Computed values

Compound & Case & Functional & Remark & Initial-state contribution to the O 1s binding energy shift from the average over O atoms in the defect-free film [eV] & Initial-state chemical shift of the O 1s XPS binding energy from the same atom's defect-free value [eV] \\
\hline
a-InGaZnO$_4$ (low density, 5.53 g/cc) & O atom (neighbours Zn at 1.91 Å (which has 3 O), Ga at 1.93 Å (4 O), Zn at 2.12 Å (4 O), In at 2.26 Å (5 O); 2.48 Å from the defect) at an O vacancy (charge +2; the missing O was bonded to 2 In and 1 Zn; nearest metals In at 2.2 Å, In at 2.4 Å, Zn at 2.6 Å, Zn at 3.7 Å and Zn at 3.7 Å) & r²SCAN & not checked against measurements; a learned potential made the glass; without the cell's charged background, about 0.2 eV higher per unit of positive charge; with the core hole its sign may differ & 0.86 & 0.78 \\